gas-phase reaction Si3H8 + HF → SiH2(SiH3)F + SiH4 by PBE0-D3(BJ) (remark: not checked against measurements; the barrier from the reactants' complex may be much higher) => activation enthalpy at 298 K (one step, from separated reactants) 140.0 kJ/mol, activation entropy at 298 K and 1 bar (one step, from separated reactants) -136 J/(mol K)
oxygen–barium neutral-atom pair in isolation, lowest electronic state found, relative to the separate atoms by scalar-relativistic PBE0 (remark: not checked against measurements) => interaction energy (1.1 Å apart) 36.38 eV, interaction energy (1.2 Å apart) 18.86 eV, interaction energy (1.3 Å apart) 8.422 eV, interaction energy (1.4 Å apart) 2.207 eV, interaction energy (1.5 Å apart) -1.496 eV, interaction energy (1.6 Å apart) -3.686 eV
gas-phase dissociation GeMe3 → GeMe2 + CH3 by CCSD(T)//ωB97X-D3(BJ) (remark: not checked against measurements; a structure keeps a stray imaginary mode) => bond dissociation energy at 0 K 2.05 eV
clean Ta(110) surface, reaction BuSH → SBu* + H* (by S-H scission; BuSH = butanethiol), 1.23 nm² cell by rev-vdW-DF2//r2SCAN+rVV10 (remark: not checked against measurements) => reaction energy (from the separated reactants to the adsorbed products, with the surface annealed) -4.18 eV
a-InGaZnO (In:Ga:Zn = 10:1:1), O atom (neighbours In at 2.11 Å (which has 5 O), In at 2.15 Å (5 O), In at 2.18 Å (6 O), In at 2.35 Å (6 O)), defect-free, quenched sample 4, 1 eV broadening, energy scale calibrated to ZnO's measured peak by r2SCAN with half a core hole (remark: such values missed their lab check; a learned potential made the glass) => onset of the O K-edge absorption (where the cross-section reaches 0.25 Mb) 531.06 eV, centroid of the O K-edge absorption (over 528 to 548 eV) 538.81 eV, peak energy of the O K-edge absorption (1st of 2 peaks) 533.2 eV, peak energy of the O K-edge absorption (2nd of 2 peaks) 540.3 eV
TiCl4 adsorbed on hydroxylated rutile SnO2(110), with 4.7 terminal OH and 4.7 bridging OH per nm², coverage 0.78 per nm², intact by RPA@PBEsol//r2SCAN+rVV10 (remark: not checked against measurements; depends on the slab's thickness) => adsorption energy (negative if bound) -0.82 eV
Si substituting for Co at the coincidence interface of B20 CoSi(001) with TiN(001), one antisite atom per 0.77 nm², matched at 4:9 surface cells, rotated by 0°, TiN strained by -2.4% and -2.4% by r²SCAN (remark: not checked against measurements; an idealized interface, with no sites tried inside the TiN; the host has moments that may be an artifact; the interface was relaxed in a higher electronic state) => segregation energy from a substitutional site in bulk CoSi (negative if bound) (most stable site) -1.96 eV
RP-type layered perovskite Sr2HfO4, (001) film at 0% biaxial strain, space group P42/ncm by LDA (remark: not checked against measurements) => strain energy relative to the stress-free cell 0.0 meV per formula unit, mean in-plane stress (positive if tensile) 0.0 GPa
InGaZnO4 (amorphous, low density, 4.75 g/cm³), O atom (neighbours Zn at 1.85 Å (which has 3 O), Ga at 1.90 Å (4 O), In at 2.12 Å (3 O); 2.68 Å from the defect) at an O vacancy (charge 0; the missing O was bonded to 2 In and 1 Zn; nearest metals In at 2.1 Å, In at 2.2 Å, Zn at 2.5 Å, Zn at 2.8 Å and Zn at 3.6 Å) by HSE06 ΔSCF on r2SCAN geometries (remark: not checked against measurements; a learned potential made the glass) => core-level O 1s binding-energy shift (relative to its element's mean in the defect-free film) 0.34 eV
gaseous Ru(CO)4(PH3), name: tetracarbonyl(phosphine)ruthenium by ωB97X-D3(BJ) => Ru-C distance (center to ligand) 1.938 Å, Ru-P distance 2.310 Å, smallest C-Ru-C angle 90 degrees, largest C-Ru-C angle 179 degrees, smallest C-Ru-P angle 89 degrees, largest C-Ru-P angle 118 degrees
alpha-quartz SiO2 (space group P3221), C on Si's site, net spin 1 μB at charge +1 and 0 μB at charge 0 by r²SCAN (remark: this method missed its lab check) => transition level above valence band (+1/0) 0.08 eV, transition level below conduction band (+1/0) 6.53 eV
4H-silicon carbide (space group P6_3mc), point defect Ti_Si, 4H polytype, charge -1, spin 1/2, on the quasi-cubic site of Si, about C1 symmetry, nucleus: Si with 4 C at 1.83 to 1.90 Å, 3.08 Å from the atom with the most spin, mean of 2 alike by DD-PBE0 on HSE06 geometries (remark: not fully relaxed; sensitive to the k-mesh; rough, as it's sensitive to the k-mesh; the isotropic part lacks core polarization) => isotropic ²⁹Si hyperfine coupling a -32.5 MHz, axial ²⁹Si hyperfine coupling b (A∥ = a + 2b) -0.95 MHz
amorphous HfO2 with 6.7 OH per nm², reaction O-H* + Hf(NMe2)4 → O-Hf(NMe2)3* + HNMe2 (Hf(NMe2)4 = tetrakis(dimethylamido)hafnium) at a full inhibitor layer of butylamine (bound by BuNH2 + OH* → C4H10N* + H2O; 4.2 per nm²), 1.19 nm² cell, gas at 10 Pa by transition-state theory on r2SCAN+rVV10 (remark: not checked against measurements; a surface atom is drawn up, over an unknown barrier; an unconfirmed saddle; one patch of a glass that a learned potential made; with estimated vibrations) => log10 of the net rate per site in s⁻¹, ignoring competing reactions (150 °C) -25.9, log10 of the net rate per site in s⁻¹, ignoring competing reactions (250 °C) -22.0, log10 of the net rate per site in s⁻¹, ignoring competing reactions (350 °C) -19.3
PtAl (space group P213), free-standing 1.69 nm thick (111) film, 24 atomic layers, unlike faces with the top one Pt-terminated and cut 0.87 Å above the next Al layer, 300 K, current along [1-21] by PBEsol on rescaled r2SCAN geometries (remark: not checked against measurements) => ballistic conductance per width 4.22 G₀/nm, ballistic conductance per cross-sectional area 0.194 ×10¹⁵ S/m², ratio to the bulk's ballistic conductance per area 0.937, ratio to the bulk's conductivity (at the same constant relaxation time) 0.486
H_i in a-In-Zn-O (In:Zn = 1:2), 156-atom sample no. 3 by r2SCAN + transition-state theory (remark: a learned potential made the glass; the activation energy is too high, to judge by measurements) => activation energy of the defect's diffusivity (charge +1, 100 to 400 °C) 1.47 eV, log10 of the diffusivity's Arrhenius prefactor in cm²/s (charge +1, 100 to 400 °C) -0.2
Ir(111), with a quarter layer of O in fcc hollows (2×2), surface Ir atom (bonded to O and 9 Ir, and to Zr of the adsorbate; 1.2 Å below the adsorbate-free surface's top heavy atom) beside intact adsorbed ZrCl4, coverage 0.98 per nm² by r2SCAN on r2SCAN+rVV10 geometries => Bader charge of Ir (ground state) -0.05 e, Bader charge of Ir (with the core hole, counting its charge) -0.19 e
gas-phase ion-pair formation e⁻ + HfH(vinyl)3 → HfH(vinyl)2⁺ + C2H3⁻ + e⁻ by r2SCAN-D4//ωB97X-D3(BJ) (remark: not checked against measurements) => thermochemical threshold energy at 0 K 9.29 eV
As in place of one Sc atom 4.9 Å below the Al/Sc-terminated Al3Sc(111) surface, As relaxes off the site by BEEF-vdW on rescaled rev-vdW-DF2 geometries (remark: the same calculation in rev-vdW-DF2 missed its lab check on pure metals) => substitution energy (As taken from gaseous AsH3 minus 3/2 H2, Sc returned to solid Sc) 2.34 eV
O2 adsorbed on bare MgO(100), coverage 0.71 per nm², intact by r2SCAN+rVV10 => deformation energy of the surface 0.00 eV, deformation energy of the adsorbate 0.00 eV, interaction energy of the deformed adsorbate and surface -0.16 eV, nonlocal dispersion term of the adsorption energy -0.08 eV, zero-point energy change on adsorption 0.01 eV, highest harmonic wavenumber of the adsorbate 1606 cm-1
CH2 adsorbed on Al-terminated RuAl(100) precovered with 5.6 CH3 per nm², 1.07 nm² cell by rev-vdW-DF2 (remark: this method missed its lab check on clean surfaces) => formation energy (against CH4(g) and H2(g)) 1.43 eV, change in adsorption energy from the clean surface (positive if weaker) 0.35 eV
clean Si(001)-2×1, reaction Si2H6(g) → Si2H5* + H* (dissociative adsorption) at facing atoms of two dimer rows (bare Si and bare Si), 2.36 nm² cell by RPBE//r2SCAN+rVV10 (remark: r2SCAN+rVV10 missed its lab check on barriers; a state with two lone dangling bonds may have a lower, spin-polarized form; the saddle may be that of another motion) => activation barrier (from the adsorbed state) 0.13 eV, transition-state energy (relative to the separated reactants) 0.26 eV, reverse barrier 1.47 eV, overall barrier (largest rise from any state to a later one) 0.26 eV
gas-phase ion-pair formation e⁻ + Si(NMe2)2(NEtMe) → Si(NMe2)2⁺ + NEtMe⁻ + e⁻ by r2SCAN-D4//ωB97X-D3(BJ) (remark: not checked against measurements) => thermochemical threshold energy at 0 K 8.73 eV
H-saturated Si0.5Ge0.5(100)-(2×1) with one H per dimerized surface atom, band of the bend of SiH bonded to three Ge (one mode per cell), 1.2 nm² cell by GGA-PBEsol (remark: not checked against measurements; one random arrangement of the alloy; rough, from few k-points) => infrared intensity (per cell, summed over both in-plane directions) 680 km/mol
gas-phase ion-pair dissociation e⁻ + MoCl4(NH2) → MoCl3(NH2)⁺ + Cl⁻ + e⁻ by ωB97M-V//ωB97X-D3(BJ) (remark: not checked against measurements) => thermochemical threshold energy at 0 K 6.89 eV
the aqueous cleavage of the Si-O bond of Si(OH)3-OSn(OH)3 (a cluster model of a silicate of Sn) by water (helped by H3PO4), 3 further explicit waters, etchant at 1 mol/L, associative path by PBE0-D3(BJ)/SMD//B3LYP-D4 (remark: this method missed its lab check; includes the metal's uptake of water; the metal may hold too few waters; forms with a further bridge, which can be much lower, were left out) => Gibbs energy of the reactant complex relative to the separated reactants (25 °C) -36.0 kJ/mol, Gibbs energy of the first transition state relative to the separated reactants (Si-O forms, 25 °C) 30.4 kJ/mol, Gibbs energy of the first intermediate relative to the separated reactants (adduct, 25 °C) 20.0 kJ/mol, Gibbs energy of the second transition state relative to the separated reactants (H transfer, 25 °C) 20.4 kJ/mol, Gibbs energy of the second intermediate relative to the separated reactants (adduct, 25 °C) 21.8 kJ/mol, Gibbs energy of the third intermediate relative to the separated reactants (adduct, 25 °C) 8.3 kJ/mol
polar Pca2₁ phase of ZrO2 with 3.12 cat.% Mg and compensating vacancies on 1.56% of O sites, (111) film at -3% biaxial strain, one quasi-random Zr31MgO63 cell by GGA-PBEsol (remark: not checked against measurements) => lattice constant a 5.182 Å, lattice constant b 5.009 Å, lattice constant c 5.036 Å
clean (0001) face of Al2O3 in the alpha phase, surface O atom (bonded to 3 Al, and to Zr of the adsorbate; 0.1 Å below the adsorbate-free surface's top heavy atom; O-Al 1.79 to 2.00 Å, O-adsorbate Zr 2.31 Å) beside intact adsorbed ZrCl4, coverage 0.73 per nm² by PBEsol ΔSCF on r2SCAN+rVV10 geometries (remark: its lab check passed, but had no case like this) => core-level O 1s binding energy (from the vacuum level of the adsorbate-free surface, calibrated to one measured line) 536.22 eV, core-level O 1s binding-energy shift (relative to the substrate's own line) 0.76 eV
gaseous ZrC17H34O6 in the saturated vapor over solid Zr2(C8H13O3)2(OiPr)6 (C8H13O3 has SMILES CC([O-])=CC(=O)OC(C)(C)C), molecular crystal, space group P-1, 2 formula units per primitive cell by r2SCAN-D4//rev-vdW-DF2 (remark: the same calculation in rev-vdW-DF2 missed its lab check on differences between like compounds; melting and decomposition are ignored; this method overstates metal-organics' vapor pressures, on average over tenfold; a very soft mode may overstate the entropy and pressure) => mole fraction (at the temperature where the vapor pressure is 1 Torr) 0.085
gaseous V(NEtMe)3⁺, doublet, rearranged, cation of: tris(ethylmethylamido)vanadium by ωB97X-D3(BJ) => zero-point energy 9.116 eV
atomic O adsorbed on bare Ni(100), coverage 1.04 per nm² by rev-vdW-DF2 => shortest bond from adsorbate O to surface Ni 1.93 Å
CH3C(O)CHC(CH2)O adsorbed on Si-terminated MnP-type RhSi(011) (axes b < a < c) by optB88-vdW//rev-vdW-DF2 (remark: the same calculation in rev-vdW-DF2 missed its lab check) => formation energy (against CH4(g), H2O(g) and H2(g)) 3.48 eV
a-InGaZnO (In:Ga:Zn = 1:1:2), Zn atom (bonded to 4 O at 1.94 to 2.09 Å), defect-free, quenched sample 2 by r²SCAN (remark: such values missed their lab check; a learned potential made the glass) => quadrupole coupling C_Q of ⁶⁷Zn 30.5 MHz, field-gradient asymmetry η 0.36